{"formula": "monoclinic Cu₂SiS₃", "case": "compare: mixture", "xc": "RPBE", "V0 (RPBE) [A^3/atom]": 18.52, "RPBE enthalpy of formation ΔHf at 0 K [eV atom⁻¹]": -0.381}
{"formula": "Cs₂Sn₂Se₂S₃", "sg": "R3, rhombohedral", "xc": "r2SCAN+rVV10", "magnetic moment per atom [μB per atom]": 0.00}
{"formula": "BaAl₂Se₄", "sg": "I422, tetragonal", "xc": "HSEsol", "calculated band gap Eg [eV]": 4.09}
{"formula": "TaMnGe", "sg": "P6̄2m, hexagonal", "xc": "DFT (r2SCAN)", "max. atomic moment [μ_B]": 3.01, "abs(P(EF)) [%]": 22}